First-principles data

Crystal & Space group & System & Functional & Result \\
\hline
Sn$_3$Si$_{13}$ & Cm & - & optPBE-vdW & calculated gap between the highest occupied and lowest unoccupied levels 0.000 eV \\
(10$\bar{1}$0) Sc$_2$MgB$_6$ surface & P6/mmm & 14.0 Å slab & DFT (r2SCAN) & E$_{vac}$ − E$_F$ 3.8 eV \\
(11$\bar{2}$0) Al$_5$Ni$_2$Co$_2$Ru surface & Cm & 6.1 Å slab & hybrid DFT (HSE06) & density of states within about 0.2 eV of the Fermi energy 0.249 states/eV per atom; spin polarization near E$_F$ 4.15 %; maximum site-projected spin moment 1.683 μB \\
(010) BiSb$_3$Te$_6$ surface & P2$_1$/m & 6.4 Å slab & HISS & IP 4.6 eV \\